BaAl2O4 [P6322] / HSE06+BSE / refractive index at 589 nm with excitons 1.793; vs experiment: BaAl2O4 (P63): refractive index 1.683 (at 589 nm)